{"compound": "ordered Al₀.₇₅Ga₀.₂₅P", "space_group": "Amm2, orthorhombic", "method": "MACE-MPA-0 (machine-learned potential)", "alloy formation enthalpy from the P42/mnm parent compounds AlP and GaP [meV/atom]": -0.155}